Q: What does LDA give for Cd4SbB3O10 (Cm) ((010) biaxial strain, ε∥ = -3%, ε⊥ = 0)?
A: The calculated band gap is 1.68 eV.

Q: What does LDA (VWN) give for BaReO3 (P63/mmc)?
A: The calculated band gap is 0.00 eV.

Task: estimate the GW (G₀W₀@PBE) result for YTaO4 (P-4m2) (at 4.5 GPa).
Answer: calculated band gap 3.76 eV
Experiment gives YTaO4 (phase not stated) at ambient pressure an optical gap of 5.0 eV (luminescence excitation spectrum).

Task: estimate the PBE result for ZnSnAl4O8 (C2/m).
Answer: calculated band gap 0.40 eV

Task: estimate the HSEsol result for B3 AlP (uniaxially strained by -4.5% along [110]).
Answer: calculated band gap 1.75 eV
As measured, unstrained AlP (F-43m) has a band gap of 2.45 eV (300 K, indirect).

Q: What does HSE06 give for cubic perovskite BaTiO3 (at p = 3 GPa)?
A: The calculated band gap is 3.08 eV.
Measurements on BaTiO3 (Pm-3m) at ambient pressure find a band gap of 3.41 eV (thermal gap from high-temperature equilibrium conductivity (above 600 C), conductivity minimum vs PO2).

Q: What does PBE+D3(BJ) give for Sn5MgO6 (P4mm) (at p = 8 GPa)?
A: The calculated band gap is 0.00 eV.

Task: estimate the HSE06 result for scrutinyite (PbO2) ((100) biaxial strain, ε∥ = +2%, ε⊥ = 0) (remark: doubtful: the step to a band edge, which was taken from another method's bands, may not hold here).
Answer: calculated band gap 0.00 eV
Experiment gives unstrained PbO2 (β, P42/mnm) an optical gap of 1.7 eV.